Computed values

We ran PBEsol at r2SCAN's lattice on a nearest-neighbor N_O–Al_Si pair in alpha-quartz SiO2 (charge state 0, C1 symmetry) and found that its mean Al–O distance (defect Al to 3 O neighbours) is 1.712 Å and its d(N–Si) at the defect is 1.753 Å. When the reaction Ir(CH2CHCH2)* + O* → Ir(CH2CCH2)* + OH* on the Ir(111) surface is calculated with RPBE//rev-vdW-DF2, the activation energy relative to the separately adsorbed reactants is 2.26 eV. When a pair of neutral Si and Sn atoms in vacuum (lowest-lying state found, classical elastic scattering, repulsive part of the interaction, vs. relative kinetic energy) is calculated with scalar-relativistic PBE0 (remark: not checked against measurements), the transport cross-section σtr at E = 100 eV is 3.86 Å², the transport cross-section σtr at E = 300 eV is 2.35 Å² and the transport cross-section σtr at E = 1000 eV is 1.23 Å². We ran r2SCAN+rVV10 on the reaction Al-O + NH3 → Al-NH2 + H-O of one molecule with one Al-O bond in Zr2Al2O7 with an amorphous structure (one representative site: d(Al–O) = 1.96 Å, attacked Al neighbors 5 O, leaving O neighbors 1 Al + 2 Zr, ∠Al–O–X = 102°, 139° from this bond) (remark: barely checked against measurements; a learned potential made the glass; other bonds change too; probably about 0.2 eV too low, to judge by coupled cluster on molecules; the search is unsure in glasses with a metal; the attacked bond doesn't fully break) and found that its transition-state energy relative to the gas-phase molecule and pristine glass is 2.40 eV and its activation energy relative to the molecule's lowest-energy state next to the bond is 1.27 eV.